DFT results

[ωB97M-V/SMD//B3LYP-D4 with no outer waters] uncharged aqueous species [SbF₂(OH)(H₂O)₂], distorted square pyramid, spin multiplicity 1: intrinsic atomic orbital charge on Sb = 1.72 e, mean intrinsic atomic orbital charge per F ligand = -0.68 e, mean intrinsic atomic orbital charge per water ligand = 0.08 e, intrinsic atomic orbital charge on the hydroxide ligand = -0.53 e, intrinsic atomic orbital charge on the most positive H = 0.423 e
[ωB97M-V/SMD//B3LYP-D4 with no outer waters] [SbF₂(OH)₂]− in water, seesaw-shaped, spin multiplicity 1: intrinsic atomic orbital charge on Sb = 1.64 e, mean intrinsic atomic orbital charge per F ligand = -0.74 e, mean intrinsic atomic orbital charge per hydroxide ligand = -0.57 e, intrinsic atomic orbital charge on the most positive H = 0.385 e
[ωB97M-V/SMD//B3LYP-D4 with no outer waters] aqueous [Sb(C2H4NO2)(OH)3]⁻, seesaw, singlet, ligand bound by 1 amine N; ligand, in any protonation state: glycinate: intrinsic atomic orbital charge on Sb = 1.54 e, intrinsic atomic orbital charge on the glycinate ligand = -0.75 e, mean intrinsic atomic orbital charge per hydroxide ligand = -0.60 e, intrinsic atomic orbital charge on the most positive H = 0.384 e
[ωB97M-V/SMD//B3LYP-D4 with no outer waters] aqueous [Sb(C2H3O2)(OH)3]⁻, seesaw, singlet, ligand bound by 1 carboxyl O; ligand, in any protonation state: acetate: intrinsic atomic orbital charge on Sb = 1.56 e, intrinsic atomic orbital charge on the acetate ligand = -0.77 e, mean intrinsic atomic orbital charge per hydroxide ligand = -0.60 e, intrinsic atomic orbital charge on the most positive H = 0.386 e